DFT results

compound	space group	case	theory	remark	surface energy [J m⁻²]
HfSnS4	I41/a	(110) surface, 6.6 Å film	SevenNet-l3i5 (machine-learned potential)	-	0.39
rhombohedral Hf$_2$CoCuGe$_2$ (11$\bar{2}$0) surface	R3m	6.2 Å film	r2SCAN	doubtful: it includes the strain energy of another functional's geometry	2.20
Li	Im-3m	(110) surface, 12.1 Å film	PBE+D3(BJ)	-	0.70
NiAs-type SnCu	P63/mmc	(10-10) surface, 14.1 Å film	r2SCAN	doubtful: it includes the strain energy of another functional's geometry	0.90
corundum-type indium sesquioxide (0001) surface	R$\bar{3}$c	7.4 Å film	PBE	-	0.98
cubic MoCoSi (110) surface	F$\bar{4}$3m	7.8 Å film	SevenNet-0 (machine-learned potential)	-	1.64
monoclinic FeNiS$_4$ (110) surface	P2/m	8.1 Å film	MACE-MPA-0 (machine-learned potential)	-	0.35
orthorhombic HfO$_2$ (hafnium dioxide)	Pbca	(001) facet, 15.3 Å film	PBE	-	1.58
CrB-type SrSi	Cmcm	(001) surface, 10.1 Å film	SevenNet-l3i5 (machine-learned potential)	-	0.59
B2 CoFe	Pm-3m	(110) surface, 5.9 Å film	vdW-DF	-	2.40
rhombohedral BAlNP (11$\bar{2}$0) surface	R3m	6.3 Å film	PBEsol	-	1.63
hexagonal ordered ZnS$_{0.5}$Se$_{0.5}$ (10$\bar{1}$0) surface	P6$_3$mc	10.3 Å film	SevenNet-0 (machine-learned potential)	-	0.43
cubic RhAl$_3$ (111) surface	Pm$\bar{3}$m	11.1 Å film	SevenNet-l3i5 (machine-learned potential)	-	0.63
orthorhombic CaMgSi (calcium magnesium silicide)	Pnma	(001) facet, 12.4 Å film	LDA	doubtful: it includes the strain energy of another functional's geometry	1.00
trigonal In$_3$NP$_2$ (11$\bar{2}$0) surface	P3m1	3.9 Å film	PBEsol	-	0.48
PbSbO2Cl	Cmcm	(100) surface, 5.7 Å film	PBEsol	doubtful: it includes the strain energy of another functional's geometry	0.59
orthorhombic La$_3$Pb$_7$ (100) surface	Cmmm	9.5 Å film	PET-OMat-S (machine-learned potential)	-	0.55
HfZrS4	P21/c	(010) surface, 12.5 Å film	PBEsol	-	0.55
cubic caesium hexafluoroaluminate (110) surface	Fm$\bar{3}$m	13.0 Å film	SevenNet-l3i5 (machine-learned potential)	-	0.28
In4AlN5	C2/m	(110) surface, 12.1 Å film	PBEsol+D3	doubtful: it includes the strain energy of another functional's geometry	2.38
monoclinic Ni$_3$Al$_4$ (001) surface	C2/m	4.5 Å film	PBEsol	-	1.64
L10 PdAu (110) surface	-	6.0 Å film	CHGNet 0.3.0 (machine-learned potential)	-	0.78
orthorhombic Ni$_3$Fe (100) surface	Pmmn	8.0 Å film	PET-OMat-S (machine-learned potential)	-	2.06
rhombohedral Ga$_2$S$_3$ (digallium trisulfide)	R$\bar{3}$	(11$\bar{2}$0) facet, 9.3 Å film	PBEsol	doubtful: it includes the strain energy of another functional's geometry	0.22